HSE06 hybrid DFT predicts that a (10-10) film of Nb2IrAl3 (about 9 Å thick (on the ordered crystal's own axes), with Cu for the outermost Al) has a density of states within about 0.2 eV of the Fermi level of 0.362 states/eV per atom.